DFT results

Crystal & Space group & System & Method & Remark & Surface energy [J/m²] \\
\hline
ordered Ge$_{0.5}$Si$_{0.5}$O$_{2}$(100) & C2/m, #12 & 13.1 Å film & PBE+D3 & doubtful: it includes the strain energy of another functional's geometry & 1.81 \\
MoPt$_{2}$(010) & Immm, #71 & 9.8 Å film & PET-MAD-S 1.6 (machine-learned potential) & - & 2.97 \\
FeMnTe$_{2}$(11$\bar{2}$0) & P$\bar{3}$m1, #164 & 6.2 Å film & PET-OMat-S (machine-learned potential) & - & 0.54 \\
ordered PbS$_{0.5}$Se$_{0.5}$(11$\bar{2}$0) & R$\bar{3}$m, #166 & 4.2 Å film & PET-MAD-S 1.6 (machine-learned potential) & - & 0.22 \\
HgGeSe2 & Pmn21 & (100) surface, 5.9 Å film & PET-OMAD-S (machine-learned potential) & - & 0.40 \\
PdPtSi$_{2}$(010) & Pmn2$_{1}$, #31 & 16.7 Å film & PET-OMAD-S (machine-learned potential) & - & 1.65 \\
ordered NiGe$_{0.5}$Si$_{0.5}$(110) & Pmm2, #25 & 6.8 Å film & PET-OMat-S (machine-learned potential) & - & 0.79 \\
scotlandite (lead(II) sulfite) & - & (010) slab, 8.0 Å film & WC & doubtful: it includes the strain energy of another functional's geometry & 0.57 \\
hcp osmium(10$\bar{1}$0) & - & 11.8 Å film & GGA-PBEsol & - & 3.83 \\
ordered Ca$_{0.75}$Sr$_{0.25}$(111) & Pm$\bar{3}$m, #221 & 12.9 Å film & SevenNet-0 (machine-learned potential) & - & 0.20 \\
WMo2 & P-3m1 & (10-10) surface, 15.4 Å film & PET-MAD-S 1.6 (machine-learned potential) & - & 3.30 \\
Ag$_{3}$In(100) & I4/mmm, #139 & 8.4 Å film & PBE+D4 & doubtful: it includes the strain energy of another functional's geometry & 1.19 \\